{"formula": "Zn(C2H5)2* decomposition into Zn(C2H5)* and C2H5* on the Mo(110) surface carrying 2.3 acac groups per nm²", "case": "1.75 nm² cell, acac: acetylacetonate", "xc": "rev-vdW-DF2", "remark": "this method missed its lab check on clean surfaces' barriers; the layer has a lower arrangement that the search missed", "transition-state energy referenced to the vapor-phase reactant [eV]": -0.94}